Computed values

isolated neutral S–Os atom pair, spin-polarized (unrestricted), lowest state found
functional: scalar-relativistic r2SCAN
expectation value of S² (1.3 Å apart): 0.00
expectation value of S² (1.4 Å apart): 0.00
expectation value of S² (1.5 Å apart): 0.00
expectation value of S² (1.6 Å apart): 0.00
expectation value of S² (1.8 Å apart): 2.02
expectation value of S² (2 Å apart): 6.04

loss of one H atom from adsorbed NH₂ to the surface, forming NH* and H*, on Al-terminated Al₃Ti(110)
functional: optB88-vdW//rev-vdW-DF2
remark: the same calculation in rev-vdW-DF2 missed its lab check
activation barrier from the adsorbed reactant: 0.89 eV

isolated neutral Ne–Xe atom pair, spin-polarized (unrestricted), lowest state found
functional: scalar-relativistic r2SCAN
expectation value of S² (0.2 Å apart): 2.00
expectation value of S² (0.25 Å apart): 2.00
expectation value of S² (0.3 Å apart): 2.01
expectation value of S² (0.35 Å apart): 2.00
expectation value of S² (0.4 Å apart): 2.00
expectation value of S² (0.45 Å apart): 2.00

rutile SnO₂, Zn on the Sn site, best-case growth conditions for incorporation, μ_Zn = -2.18 eV and μ_Sn = -3.41 eV with the elemental standard states as zero
functional: r2SCAN with HSE06 band edges + a polaron self-interaction correction
remark: not checked against measurements
formation energy with Fermi level at valence band top (charge -1): 5.24 eV
formation energy with Fermi level in mid gap: 3.81 eV

gas-phase dissociative ionization e⁻ + C2H3F → CH2=CF⁺ + H + 2 e⁻, parent molecule: fluoroethylene
functional: r2SCAN-D4//ωB97X-D3(BJ)
thermochemical threshold energy at 0 K: 13.41 eV

binding of neutral C₂H₆O₂ to [Zr(OH)₄(H₂O)₂] in water yielding [Zr(C₂H₅O₂)(OH)₃(H₂O)] and 2 H₂O, ligand, in any protonation state: ethylene glycol
functional: ωB97M-V/C-PCM//B3LYP-D4 with no outer waters
remark: not checked against measurements, and ωB97M-V/SMD's mean absolute error on binding constants is 8.1 log units
log10 of the equilibrium constant at 25 °C: 0.8

bare rutile TiO2(110), reaction Hf(NMe2)4 → Hf(NMe2)3* + NMe2* (dissociative adsorption), 1.15 nm² cell
functional: rev-vdW-DF2//r2SCAN+rVV10
remark: not checked against measurements; charge probably enters the slab's conduction band, so it's sensitive to the k-mesh and method; sensitive to the slab's thickness
adsorption energy before reaction (negative if bound): -2.09 eV

wurtzite Al0.75Sc0.25N with Si on 12.5% of the cation sites and compensating vacancies on 4.17% of the cation sites, stress-free, one quasi-random Al28Sc12Si6N48 cell
functional: PBEsol
remark: the same calculation in r2SCAN+rVV10 missed its lab check
optical permittivity perpendicular to c: 5.28
optical permittivity along c: 5.51

indium zinc oxide (amorphous, 1 In per 1 Zn), 12 O atoms (those within 4 Å of the defect) at an O vacancy holding one H (charge -1; as H on metal; the missing O was bonded to 1 In and 3 Zn; nearest metals Zn at 1.8 Å, Zn at 2.1 Å, In at 2.2 Å, Zn at 2.4 Å and Zn at 3.3 Å)
functional: r2SCAN
remark: not checked against measurements; a learned potential made the glass; it may ionize in a larger cell; metals trap two of the electrons, and in HSE06 such forms are almost never as stable as charge +1; without the cell's charged background, about 0.2 eV higher per unit of positive charge
mean initial-state O 1s binding-energy shift (relative to the same atoms without the defect): 0.01 eV

amorphous hydrogenated silicon carbonitride (a-SiCN:H) containing 39 at.% hydrogen (Si₃₆N₂₂C₂₈H₅₄ model), one H2O molecule, most stable location in one simulation box, center-to-nearest-atom distance in undisturbed glass: 1.84 Å, shortest contact: O···H 1.83 Å
functional: rev-vdW-DF2 on r2SCAN+rVV10 geometries
remark: not checked against measurements; the glass is a bond-switching model; for the intact gas, which may also react with the glass
solution energy (from the free gas, negative if bound): -0.59 eV

tetragonal (P42/nmc) ZrO2 with Sc on 6.25% of the cation sites and compensating vacancies on 1.56% of the O sites, clamped to the polar phase's (001) plane at -2% biaxial strain, in its own lowest orientation, one quasi-random Zr30Sc2O63 cell
functional: LDA
remark: not checked against measurements
computed band gap (counting any defect levels): 3.85 eV

amorphous In-Ga oxide (In:Ga = 1:1), O atom (of a hydroxyl; neighbours In at 2.13 Å (which has 6 O), In at 2.16 Å (5 O), Ga at 2.28 Å (6 O); H at 0.985 Å; 0.99 Å from the defect) at interstitial H (charge +1; as a hydroxyl; nearest metals In at 2.6 Å, Ga at 2.8 Å, In at 2.8 Å, Ga at 3.0 Å and Ga at 3.0 Å)
functional: HSE06 on r2SCAN geometries
remark: such values missed their lab check; a learned potential made the glass
quadrupole coupling C_Q of ¹⁷O: -5.59 MHz
field-gradient asymmetry η: 0.11